Computed values

When La2Rh4PdBi3 in P-4m2 is calculated with DFT-r2SCAN, the C33 is 139.5 GPa, the C44 is 28.05 GPa, the Poisson's ratio (Voigt–Reuss–Hill average) is 0.387, the isotropic aggregate V_P is 3.645 km/s, the isotropic aggregate V_S is 1.567 km/s and the elastic Debye temperature θ_D is 187.7 K.
When Co5PtCu in I4mm (+0.75% shear, axes [110] and [001]) is calculated with HSE12 (remark: doubtful: the cells may be in different spin or electronic states, so their differences needn't come from the stated change), the DOS within ~0.2 eV of E_F is 0.254 states/eV per atom, the spin polarization P close to the Fermi level is -19.56 % and the max. atomic spin moment m_s is 2.313 Bohr magnetons.
We ran optPBE-vdW on Pb4SnSe2Te3 in R-3m and found that its enthalpy of formation is -0.5 eV/atom.
When TaNb2MoS8 in P-6m2 is calculated with MS-B86bl, the computed band gap is 0.0 eV.
When triiron boride in I-42m ((001) biaxial strain, ε = +3%) is calculated with HISS, the total magnetic moment per atom is 2.0 Bohr magnetons per atom.
We ran MEAM (force field) on Co3Pt in I4/mmm and found that its VRH shear modulus G is 79.08 GPa, its Hill-averaged Young's modulus is 211.0 GPa, its C11 is 292.1 GPa, its C12 is 179.5 GPa, its C13 is 172.4 GPa and its C33 is 278.2 GPa.
We ran DFT (LDA) on LaCoZn3 in Pm-3m (at a pressure of 5 GPa) and found that its DOS within ~0.2 eV of E_F is 0.763 states/eV per atom and its max. atomic spin moment m_s is 0.000 Bohr magnetons.
When Y2Sc2InN5 in C2 is calculated with DFT-PBEsol, the strong-absorption onset (α = 10 μm⁻¹) is 1.855 eV, the reflectance (589 nm) is 33.83 %, the optical constant n at 589 nm is 3.640, the optical constant k at λ = 589 nm is 0.687, the optical constant n at 193 nm is 2.387 and the optical constant k at λ = 193 nm is 1.932.